Crystal & Functional & Remark & Thermochemical threshold energy at 0 K [eV] \\
\hline
gas-phase dissociative ionization e⁻ + AlMe2(OSiH3) → AlMe(OSiH3)⁺ + CH3 + 2 e⁻ & B2GP-PLYP-D3(BJ)//ωB97X-D3(BJ) & not checked against measurements & 9.93 \\